First-principles data

- MoF₅(ads) on Si-terminated t-MoSi₂(112) (I precoverage = 5.6 nm⁻²), 1.24 nm² of surface per periodic cell: RPBE//rev-vdW-DF2 (remark: the same calculation in rev-vdW-DF2 missed its lab check on clean surfaces; the surface itself rearranges; the layer rearranges into a higher form than its reference, and a lower one may exist; the search may have missed a lower arrangement of the layer) energy of adsorption (negative = exothermic) 0.38 eV
- wurtzite beryllia (#186), Br interstitial (Brᵢ), at the energy minimum of the migration path: PBEsol (remark: a rival form or path lies close; not checked against measurements) V_rel (q = +1, EF = VBM) 26.0 Å^3, charge-state +1 relaxation volume, Fermi level pinned to the conduction band edge 33.7 Å^3
- Ti–N bond cleavage in TiF₃-NH₂ (a cluster model of an oxidized titanium nitride surface) by H₃PO₄ in aqueous solution, with 3 extra explicit water molecules and 1 M etchant, route where the new group first attaches to the metal: r2SCAN-D4/SMD//B3LYP-D4 (remark: this method missed its lab check; the metal has fewer neighbors than in many solids, so may react far more easily than its film; the metal may hold too few waters; ωB97M-V's barriers on metals are below measured ones) Gibbs energy of activation at 25 °C taken as the largest increase from the reactants or any preceding minimum 41.0 kJ mol⁻¹, log₁₀(k_TST/s⁻¹) per bond (25 °C, [etchant] = 1 M) 5.6
- amorphous In-Ga-Zn oxide (In:Ga:Zn = 3:1:1), O atom (bonded to 2 In and 2 Zn; 2.95 Å from the defect) at an O vacancy (charge +2; the missing O was bonded to 3 In and 1 Zn; nearest metals In at 2.2 Å, In at 2.4 Å, Zn at 2.7 Å, In at 2.7 Å and Zn at 2.9 Å): LAK on r2SCAN geometries (remark: such values missed their lab check; a learned potential made the glass) ¹⁷O quadrupole coupling constant (C_Q) 3.22 MHz
- In-Ga-Zn oxide (amorphous, 2:3:1 metal atomic ratio), O atom (bonded to 1 In and 2 Ga at 1.84 to 2.12 Å), melt-quench model no. 7, without defects: LAK on r2SCAN geometries (remark: such values missed their lab check; a learned potential made the glass) ¹⁷O quadrupole coupling constant (C_Q) 5.27 MHz
- 4H-SiC (P63mc), N on C's site next to S on C's site, 4H polytype, charge 0, spin 1/2, on the hexagonal site of C and the quasi-cubic site of C, about Cs symmetry: DD-PBE0 on HSE06 geometries (remark: probably depends on the cell's size) net spin magnetization summed over all C sites 0.30 electrons, net spin magnetization summed over all N sites 0.00 electrons, net spin magnetization summed over all S sites 0.02 electrons, net spin magnetization summed over all Si sites 0.68 electrons
- TS of the protolysis SiHBr₃(g) + H₂(g) → SiH₂Br₂(g) + HBr(g), singlet PES: ωB97X-D3(BJ) length of the developing hydrogen–bromine bond 1.84 angstrom, H–Br Mayer bond order (forming bond) 0.28
- the aqueous cleavage of the Si-Si bond of SiF3-SiH3 (a cluster model of silicon) by HF2⁻ with NH4⁺, 3 further explicit waters, etchant at 1 mol/L, its parts already together, associative path: PBE0-D3(BJ)/SMD//B3LYP-D4 (remark: this method missed its lab check) ΔG at 25 °C from the separated reactants to the first transition state (Si–F bond formation with hydrogen transfer) 26.7 kJ mol⁻¹, free-energy difference at 25 °C (first intermediate, an adduct, minus separated reactants) -6.6 kJ mol⁻¹, ΔG_TS2 (Si-F bond forming + H transfer, T = 25 °C, relative to the free reactants) 20.7 kJ mol⁻¹, G(INT2, adduct) − G(separated reactants) at 25 °C 10.4 kJ mol⁻¹, Gibbs energy of the third transition state relative to the separated reactants (Si-Si breaks and H transfer, 25 °C) 59.6 kJ/mol, product-complex free energy at 25 °C, referenced to the free reactants -122.1 kJ mol⁻¹
- amorphous oxide of In and Zn in the atomic ratio 2:1, In atom (bonded to 4 O at 2.04 to 2.07 Å), melt-quench model no. 3, without defects: r2SCAN with semicore states (remark: such values missed their lab check, which had only other elements; a learned potential made the glass) indium-115 quadrupolar coupling C_Q 348 MHz
- otherwise clean Si(001)-2×1, with its top layer of Ge, reaction GeCl3* → GeCl2* + Cl* (decomposition of an adsorbed fragment; the group's Cl moves to a surface Ge atom that is two bonds from its site, and its Ge atom bonds to a surface Ge atom that is two bonds from its site) at the two atoms of one dimer (Ge-GeCl3 and Ge-Cl), 2.36 nm² cell: RPBE//r2SCAN+rVV10 (remark: r2SCAN+rVV10 missed its lab check on barriers; a state with two lone dangling bonds may have a lower, spin-polarized form; may be too high, as neighbouring dimers tilt alike at a saddle) forward activation energy 0.63 eV, reverse reaction barrier 0.53 eV
- a-InGaZnO₄ (6.9 OH/nm²), band of the skeletal bend at OH bonded to Ga and In (mixed with the skeletal bend at C bonded to three C and N; In-O stretch of OH bonded to Ga and In; one mode per cell) at the reacting site before the step O-SiH2(NHtBu)* + H2O → O-SiH2(OH)* + tBuNH2 (earlier: SiH2(NHtBu)2 binds at O-H and loses NHtBu as tBuNH2), cell covering 1.2 square nanometres: PBEsol (remark: not checked against measurements; one small patch, and a learned potential made the glass; less sure, as it couples to atoms that were held) infrared intensity per cell for polarization perpendicular to the surface 0.0 km/mol
- cubic elemental silicon (#227), interstitial La at the perfect screw dislocation, Burgers vector 1/2⟨110⟩, line along ⟨110⟩, core structure: glide set, reconstructed with a double period, one defect per 15.4 Å of line: HSE06 on r2SCAN geometries (remark: not checked against measurements) most stable charge state at the dislocation core with the Fermi level at mid-gap 1 e, equilibrium charge state q in the bulk for EF = E_VBM + Eg/2 1 e, Fermi level above the bulk VBM at which the defect at the core changes between charge states +1 and 0 0.72 eV, Fermi level above the bulk VBM at which the defect in the bulk changes between charge states +3 and +1 0.13 eV, Fermi level above the bulk VBM at which the defect in the bulk changes between charge states +1 and 0 0.67 eV, Fermi level above the bulk VBM at which the defect in the bulk changes between charge states 0 and -1 1.00 eV
- gallium(III) nitride, complex formed by Ga-site Fe and N-site O (Fe_Ga–O_N), charge 0, spin 2, about Cs symmetry, nucleus: Ga with 4 N at 1.91 to 1.96 Å, 3.2 Å from the atom with the most spin, mean of 2 alike: HSE06 (remark: the isotropic part lacks core polarization) ⁶⁹Ga isotropic hyperfine coupling 8.29 MHz, dipolar hyperfine coupling T(⁶⁹Ga) (A∥ = A_iso + 2T) 0.68 MHz
- Ga-site vacancy close to the Al₂O₃/In₀.₅Ga₀.₅As(110) interface, interface 1 (Al₂O₃ on the upper (110) face of In₀.₅Ga₀.₅As), 5.0 Å into In₀.₅Ga₀.₅As, bonded to 4 As: HSE06 (remark: one site in one model) total spin moment in charge state -2 1 μ_B, shortest As···As separation across the vacancy, charge state -2 3.56 angstrom, largest atomic Hirshfeld spin population, on As, charge state -2 0.53 μ_B
- SiH(NMe2)3 adsorbed on fluorinated β-Ga2O3(010), with 2.9 terminal F and 8.7 bridging F per nm², molecularly adsorbed at 0.73 per nm²: r2SCAN+rVV10 (remark: the surface is metastable, as it has a lower form) net Bader charge of the adsorbate 0.51 e, vacuum energy level shift on adsorption -1.33 eV
- breaking of the In-As bond in a cluster model of InAs, In(OH)₂(H₂O)-AsH₂, on reaction with HF in the aqueous phase, with 6 extra explicit water molecules and 1 M etchant, route where the new group first attaches to the metal: ωB97M-V/SMD//B3LYP-D4 (remark: this method missed its lab check; includes the metal's uptake of water; the metal may hold too few waters) ΔE_elec of the product complex vs. separated reactants -81.3 kJ mol⁻¹
- amorphous oxide of Ga and Zn in the atomic ratio 1:1, O atom (bonded to 2 Ga and 1 Zn at 1.85 to 2.03 Å), melt-quench model no. 4, without defects: r2SCAN with semicore states (remark: such values missed their lab check; a learned potential made the glass) ¹⁷O quadrupole coupling constant (C_Q) 3.30 MHz
- Cl diffusion along the Σ13 (510)[001] symmetric tilt grain boundary in bcc Mo: RPBE (remark: the same calculation in r2SCAN missed its lab check; may depend on the cell's width) activation energy for migration of the Cl interstitial or interstitialcy along [15̄0] 2.78 eV
- tetragonal Ta₄N₃ (#139), Ta-site Pd (Pd_Ta), vacancy-ordered rock-salt structure, lowest-energy inequivalent site: RPBE on r2SCAN geometries (remark: not checked against measurements) defect formation energy of dissolved Pd, chemical potentials fixed by bulk Pd and bulk Ta 1.57 eV
- α-cristobalite SiO₂(101) slab terminated by 4.9 single Si–OH groups per nm² of surface, etch step (*NH)SiF2(CH3) + H2O(g) → *NH2 + SiF2(CH3)(OH)(g) (H2O breaking the last Si-N back bond), computational cell spanning 1.63 nm² in the surface plane: HSE06-D3(BJ)//r2SCAN+rVV10 with a CCSD(T) cluster correction (remark: not checked against measurements) pre-reaction adsorption energy (negative = favorable) -0.64 eV, E(separated products) − E(separated reactants) -0.18 eV, ΔE_rxn from isolated reactants to adsorbed products (before desorption) -0.62 eV, desorption energy of the gas-phase product 0.44 eV
- hydroxyl-covered monoclinic ZrO₂(1̄11) with a bridging OH density of 4.5 × 10¹⁴ cm⁻², surface O atom (bonded to H and Zr, and to Ti of the adsorbate; 0.9 Å above the adsorbate-free surface's top heavy atom) beside intact adsorbed TiCl4, θ = 0.75 nm⁻²: r2SCAN ΔSCF on r2SCAN+rVV10 geometries (remark: its lab check passed, but had no case like this; a bond of the surface opens) O 1s BE (vs. E_vac of the adsorbate-free surface, one-point calibration to experiment) 536.44 eV, ΔBE(O 1s) vs. the substrate peak 1.78 eV, O 1s BE shift from the substrate line (initial-state part only) 0.91 eV, relaxation contribution to the O 1s chemical shift with respect to the substrate peak 0.87 eV
- BCl₂F + HF → BClF₂ + HCl (gas-phase protonolysis): transition-state theory with Eckart tunneling on r2SCAN-D4//ωB97X-D3(BJ) (remark: the same calculation in ωB97M-V missed its lab check on rates) log10 of the bimolecular rate constant in cm³/(molecule·s) at 100 °C (high-pressure limit) -18.3, log10 of the bimolecular rate constant in cm³/(molecule·s) at 200 °C (high-pressure limit) -17.2, log10 of the bimolecular rate constant in cm³/(molecule·s) at 300 °C (high-pressure limit) -16.4, log10 of the bimolecular rate constant in cm³/(molecule·s) at 400 °C (high-pressure limit) -15.8
- Al_Zr near the a-ZrO₂/a-Al₂O₃ interface, 2.7 Å into the amorphous ZrO2 from interface 1, at a site bonded to 8 O, Fermi level at the VBM of amorphous ZrO2, against fcc Al and hcp Zr: HISS (remark: one site in one model; not converged with the cell's size; a hybrid's energy for a metal is a doubtful reference; not checked against measurements) E_form(q = -1) 6.38 eV
- aqueous wet-etch step in which water, with help from NH₃, breaks the Si-O bond of the low-k OSG model Si(CH₃)₂(OH)-OSiH₃, associative pathway, 3 additional explicit waters, etchant concentration 1 mol/L: LC-ωPBE-D3(BJ)/SMD//B3LYP-D4 (remark: this method missed its lab check) ΔG of the reactant complex vs. separated reactants (25 °C) 23.9 kJ mol⁻¹, G_rel of the intermediate (adduct, 25 °C, separated reactants as reference) 80.7 kJ mol⁻¹, G(TS2) − G(separated reactants) for the Si–O bond-breaking step at 25 °C 84.2 kJ mol⁻¹, product-complex free energy at 25 °C, referenced to the free reactants 28.7 kJ mol⁻¹
- anatase titania, Ti-site Cr (Cr_Ti), total magnetization (μB): 1 for q = +3, 2 for q = +2: DD-r2SCAN (remark: the same atoms are lower as another defect; the spin is unsure; such values missed their lab check) vertical photoluminescence energy for electron capture at charge +3 2.04 eV
- SiO₂ on (001)-oriented Si (structure model 3), Si dangling bond (backed by three Si, a model of the Pb1 centre) near the interface, 1.0 Å into the Si from interface 1, total charge -1, reaction: Si-H → H in one of that atom's back bonds: HSE06 + transition-state theory with a kT/h prefactor (remark: one path at one site in one model; a carrier stays in the bands, so the reacting atoms have another charge; this method missed its lab check) log10 kf (kf in s⁻¹, ZPE-corrected) at 125 °C -11.7, log10 kf (kf in s⁻¹, ZPE-corrected) at 400 °C -1.4
- bixbyite In2O3 (Ia-3), Al on In's site next to N on O's site, charge 0, spin 1/2, on the In site with 6 O at a mean 2.18 Å, about C1 symmetry, nucleus: O with 1 Al at 2.01 Å and 3 In at 2.21 to 2.26 Å, 2.68 Å from the atom with the most spin: r2SCAN on HSE06 geometries (remark: in a test radical the isotropic part was over 25% off the all-electron value) ¹⁷O isotropic hyperfine coupling constant -22.4 MHz, ¹⁷O dipolar hyperfine coupling T (A∥ = a_iso + 2T) -11.9 MHz
- hydroxylated m-HfO₂(1̄11) slab with 2.3 singly coordinated and 2.3 bridge-bonded OH groups per nm² of surface, Zr atom (in H2O2Zr; bonded to 2 O, and to 2 O of the surface) of the adsorbed product of the step O-H* + O-Zr(OH)3* → (O)2Zr(OH)2* + H2O (earlier: ZrCl4 binds at O-H and loses Cl as HCl, then H2O replaces the grafted group's Cl with OH, releasing HCl (three times)), θ = 0.76 nm⁻²: r2SCAN ΔSCF on r2SCAN+rVV10 geometries (remark: its lab check passed, but had no case like this; its calibration, in a metal, may not carry over; the product may have lower forms; less sure for a transition metal in a compound) Zr 3d5/2 BE (vs. E_vac of the adsorbate-free surface, one-point calibration to experiment) 186.94 eV
- a-Y₂Si₂O₇, one N2 molecule, static structure, most stable location in one simulation box, center-to-nearest-atom distance in undisturbed glass: 2.47 Å, shortest contact: N···O 2.54 Å: r2SCAN+rVV10 (remark: a learned potential made the glass) net charge of the molecule from Bader analysis -0.06 e, guest molecule bond length 1.112 angstrom, Δr_max of the host atoms 0.33 angstrom, glass-network distortion energy ΔE_dist 0.22 eV
- reaction Rh(CH2CHCHCH2)(Cp)* → Rh(CH2CHCCH2)(Cp)* + H* on Rh(111) precovered with 7.6 CO per nm², 1.57 nm² of surface per periodic cell: r2SCAN+rVV10//rev-vdW-DF2 (remark: the same calculation in rev-vdW-DF2 missed its lab check on clean surfaces' barriers; the slab's lower magnetic state isn't used) TS energy vs. gas-phase reactant -1.90 eV, ΔΔE_TS (covered − clean, each vs. gas phase) 0.79 eV
- CoSi₂(111) (bare, Si-Co-Si termination), surface Co atom (bonded to 7 Si, and to Si of the adsorbate; 0.6 Å below the adsorbate-free surface's top heavy atom) beside reacted SiI4 (split into I2Si (on Co and Si) and 2 × I (on Co and Si)), θ = 0.91 nm⁻²: RPBE ΔSCF on r2SCAN+rVV10 geometries (remark: its lab check passed, but had no case like this; its calibration, in a metal, may not carry over; other products may be lower) Co 2p3/2 core-level binding energy (CLBE, Fermi-level reference, aligned to one measured peak) 778.70 eV
- dangling bond on twofold Al-coordinated O with H added near the interface between amorphous Al₂O₃ and a WSe₂ monolayer, d_int = 1.5 Å (in a-Al₂O₃, from interface #1): r2SCAN+rVV10 (remark: one site in one model; a lower structure may be missing; not checked against measurements) passivation reaction energy (negative if exothermic) exchanging atoms with H₂ molecules at a Fermi level at mid-gap of monolayer WSe₂ -1.67 eV